Calculated properties

v2-sregTM predicts that the (001) surface of NpB12 (space group Fm-3m) (11.1 Å film) has a DOS within ~0.2 eV of EF of 0.238 states/eV per atom, a spin polarization around the Fermi energy of -8.76 % and a largest atomic spin magnetic moment of 3.163 μ_B.